MoGeSi (110) (I4mm), t<sub>film</sub> = 11.6 Å | DFT-PBE | density of states within about 0.2 eV of the Fermi level 0.580 states/eV per atom
NiAs-type CrTe (P63/mmc) | DFT-PBEsol | density of states within about 0.2 eV of the Fermi level 0.728 states/eV per atom | spin polarisation near the Fermi level 38.77 % | largest spin moment on one atom 3.023 μB [observed: ordered moment = 2.45 μB (NiAs type, for Cr)]
Rh<sub>3</sub>Si<sub>2</sub> (0001) (P-3m1), t<sub>film</sub> = 20.2 Å | DFT-PBEsol | density of states within about 0.2 eV of the Fermi level 0.406 states/eV per atom
Sc (Fm-3m), (111) surface, 5.4 Å film | DFT-PBEsol | density of states within about 0.2 eV of the Fermi level 2.848 states/eV per atom
Mo<sub>2</sub>N (R-3m) | rVV10 | density of states within about 0.2 eV of the Fermi level 0.568 states/eV per atom | mean Fermi velocity 4.049 10⁵ m/s
rhombohedral Sb (R-3m), (11-20) surface, 4.4 Å film | optB88-vdW | density of states within about 0.2 eV of the Fermi level 0.298 states/eV per atom
TaWN<sub>2</sub> (11-20) (P-6m2), t<sub>film</sub> = 8.7 Å | vdW-DF-cx | density of states within about 0.2 eV of the Fermi level 0.347 states/eV per atom
C54 TiSi<sub>2</sub> | AM05 | density of states within about 0.2 eV of the Fermi level 0.359 states/eV per atom
PbSi<sub>3</sub>C<sub>3</sub>Sn (R3m), nanosheet, thickness of 2 layers | optB88-vdW | density of states within about 0.2 eV of the Fermi level 0.221 states/eV per atom
rutile VO<sub>2</sub> (100) (P4<sub>2</sub>/mnm), t<sub>film</sub> = 9.1 Å | vdW-DF2 | density of states within about 0.2 eV of the Fermi level 0.363 states/eV per atom | spin polarisation near the Fermi level 98.99 % | largest spin moment on one atom 1.351 μB
TiNiSi2 (Pmmn), (100) surface, 5.8 Å film | DFT-PBEsol | density of states within about 0.2 eV of the Fermi level 0.543 states/eV per atom
WMoGeSi3 (Amm2) | DFT-PBE (remark: doubtful) | density of states within about 0.2 eV of the Fermi level 0.108 states/eV per atom
LaNiSi (I4<sub>1</sub>md) | DFT-PBEsol | density of states within about 0.2 eV of the Fermi level 0.744 states/eV per atom
CoAgAl<sub>4</sub> (11-20) (R-3m), t<sub>film</sub> = 8.3 Å | DFT-PBE | density of states within about 0.2 eV of the Fermi level 0.526 states/eV per atom
Co (111) (Fm-3m), t<sub>film</sub> = 4.0 Å | DFT (LDA) | density of states within about 0.2 eV of the Fermi level 0.817 states/eV per atom | spin polarisation near the Fermi level -52.81 % | largest spin moment on one atom 1.625 μB
MnP-type PdGe | DFT (LDA) | density of states within about 0.2 eV of the Fermi level 0.259 states/eV per atom